We ran PBEsol ΔSCF on r2SCAN+rVV10 geometries on a Si atom (bonded to 4 W of the surface) of reacted SiI4 (split into Si (on W) and 4 × I (on W)) on bare W(110) (coverage 0.88 per nm²) (remark: not checked against measurements; other products may be lower) and found that its shift in Si 2p3/2 core ionisation energy (binding energy plus adsorbate-free surface work function) relative to silicon attached to 4 I in SiI4 gas is -5.43 eV. When the reaction O-H* + ZrCp(NMe2)3 → O-Zr(C5H5)(NMe2)2* + HNMe2 (first ligand exchange) on hydroxylated α-Al2O3(0001), with 5.1 terminal OH and 5.1 bridging OH per nm² (1.37 nm² cell) is calculated with r2SCAN+rVV10 (remark: other bonds change too), the Zr-O bond length of the newly formed bond in the product is 1.93 angstrom. When the thermal ALD cycle Ir(CH2CHCH2)(CO)3 / purge / O2 / purge for Ir on Ir(211) (doses: 10 Pa for 2 s then 100 Pa for 10 s, with 5 s purges) is calculated with a mean-field microkinetic model on r2SCAN+rVV10//rev-vdW-DF2 (worse than guessing on published processes) (remark: this model missed its lab check; every site acts as a step edge in the model; the precursor already loosens a ligand as it lands; the model has no sink for the precursor's carbon, so any that stays limits growth; crowding rests on a rough rule; unlimited, CVD-like growth from an endless supply of gas, with solid C favoured), the net growth per cycle (GPC) of Ir at 300 °C is 450 atoms/nm² and the net growth per cycle (GPC) of Ir at 400 °C is 380 atoms/nm². We ran RPBE on a regular Si-O bond near the interface of SiO2 on the polar faces of Al0.25Ga0.75N (1.6 Å into the amorphous SiO2 from interface 1, the metal face, (0001), of Al0.25Ga0.75N against SiO2, total charge 0, reaction: Si-O + H2O → Si-OH + H-O) (remark: one path at one site in one model; may include a change elsewhere in the stack; not checked against measurements) and found that its ΔE_IS vs. neutral site + H2O(g) is -0.25 eV, its saddle-point energy relative to the neutral site and H2O at infinite separation is 1.60 eV and its final-state energy relative to the isolated neutral site and gas-phase H2O is -1.44 eV. When the band of the Si-B stretch of BH2 bonded to Si (one mode per cell) at the reacting site after the step BH3(g) → BH2* + H* (at the two atoms of one dimer (bare Si and bare Si)) on clean 2×1-reconstructed Si0.25Ge0.75(001) surface (cell area 2.5 nm²) is calculated with rev-vdW-DF2 (remark: the product may have lower forms), the band position (harmonic approximation) is 680 cm^-1. When gaseous YH(OiPr)2⁺ (doublet, rearranged, cation of: hydridodiisopropoxoyttrium) is calculated with ωB97X-D3(BJ), the ZPVE is 5.679 eV. When a zirconium-on-silicon substitution complexed with a germanium-on-silicon substitution in low quartz (SiO2) (overall spin moment 0 μB when the defect charge is 0, 1 μB when it is -1) is calculated with HSE06 hybrid DFT (remark: the same atoms are lower as another defect; the pair isn't bound at some charges; one vibration describes it poorly; such values missed their lab check), the HR factor, q = 0, starting at the q = -1 geometry is 140, the effective phonon energy at charge 0, 0/-1 configuration coordinate is 20 meV, the effective phonon energy at charge -1, 0/-1 configuration coordinate is 23 meV and the emission bandwidth at 0 K for hole capture by a center of charge -1 is 0.65 eV. We ran ωB97M-V//ωB97X-D3(BJ) on the formation of Si(CH2)(CH3)3 and HCl from Si(CH3)4 and a free Cl atom via gas-phase abstraction and found that its heat of reaction ΔH at 298 K is -6.4 kJ/mol, its Gibbs free energy change for the reaction at 100 °C and 1 bar is -26.5 kJ/mol, its Gibbs free energy change for the reaction at 200 °C and 1 bar is -31.7 kJ/mol, its Gibbs free energy change for the reaction at 300 °C and 1 bar is -36.9 kJ/mol and its Gibbs free energy change for the reaction at 400 °C and 1 bar is -42.0 kJ/mol. When a Ga atom (bonded to 5 O; 3.74 Å from the defect) at an O vacancy with one H 3.2 Å away (charge -1; as H on metal; the missing O was bonded to 3 In and 1 Ga; the metals nearest to the vacant site are Ga at 1.7 Å, In at 1.8 Å, In at 2.5 Å, Ga at 3.6 Å and Ga at 3.7 Å) in amorphous In-Ga oxide (In:Ga = 1:1) is calculated with LAK on r2SCAN geometries (remark: such values missed their lab check; a learned potential made the glass; metals trap two of the electrons, and in HSE06 such forms are almost never as stable as charge +1), the ⁷¹Ga QCC (C_Q) is 12.7 MHz. When interstitial potassium in rhombohedral Bi2Se3 is calculated with r2SCAN+rVV10, the shortest K–Se separation, defect charge +1 is 2.95 angstrom. We ran LAK on r2SCAN geometries on an In atom (bonded to 5 O; to 6 O without the defect; 2.50 Å from the defect) at an O vacancy (charge +2; the missing O was bonded to 2 In, 1 Ga and 1 Zn; nearest metals Zn at 2.3 Å, In at 2.5 Å, In at 2.7 Å, Ga at 2.9 Å and In at 3.1 Å) in a-InGaZnO (In:Ga:Zn = 3:1:1) (remark: such values missed their lab check, which had only other elements; a learned potential made the glass) and found that its ¹¹⁵In nuclear quadrupole coupling constant (C_Q) is 263 MHz. We ran HSE06 hybrid DFT on a strontium-on-silicon substitution in tetragonal HfSiO4 (I41/amd) (remark: this charge state isn't settled) and found that its shortest Sr–O separation, defect charge 0 is 2.18 angstrom, its distance of the Sr atom from the lattice site, charge 0 is 0.80 angstrom, its shortest Sr–O separation, defect charge -2 is 2.16 angstrom and its distance of the Sr atom from the lattice site, charge -2 is 0.72 angstrom. When CpCo(CO)2 adsorbed on bare Pd(111) (molecularly adsorbed at 0.95 per nm²) is calculated with r2SCAN+rVV10, the minimum Co-Pd distance between adsorbate Co and surface Pd is 2.76 angstrom, the minimum C-Pd distance between adsorbate C and surface Pd is 1.98 angstrom, the maximum change in Co–C bond length upon adsorption is 0.131 angstrom, the maximum change in C–O bond length upon adsorption is 0.025 angstrom and the maximum adsorption-induced C–C bond length change is 0.018 angstrom. When an ordered monolayer of the carboxylic acid C3H6O2 (R-COOH → RCOO* + ½ H2, R = ethyl) on unmodified gold (111) (5.49 molecules per square nanometre, with 2 in the computational cell) is calculated with optB88-vdW on rev-vdW-DF2 geometries (remark: this kind of calculation missed its lab check; such changes were mostly too negative; noisy by about 0.05 eV; without the herringbone reconstruction), the change in work function after coating (Δφ) is -0.82 eV. When a single Pd adatom on Ag(100) is calculated with r2SCAN+rVV10 (remark: this method missed its lab check on metal adatoms), the adatom adsorption energy, E_ads = E(slab+atom) − E(slab) − E(atom) is -3.500 eV. We ran r2SCAN on HSE06 geometries on La on Zr's site next to W on Hf's site in HfZrO4 (Pc) (polar orthorhombic phase, Hf and Zr in alternate (001) planes, charge -3, spin 1, about C1 symmetry, nucleus: O with 2 Zr at 2.00 to 2.10 Å and 1 W at 2.07 Å, 2.07 Å from the atom with the most spin) and found that its Voronoi atomic spin population ρ is 0.075 electrons.